Calculated properties

Crystal & Symmetry & Case & Theory & Remark & Highest phonon wavenumber at q = 0 (without LO–TO splitting) [cm^-1] \\
\hline
rhombohedral ordered InSe$_{0.75}$S$_{0.25}$ & R3m & -0.5% uniaxial strain along [11-20] & r²SCAN+D3(BJ) & without LO-TO splitting & 268 \\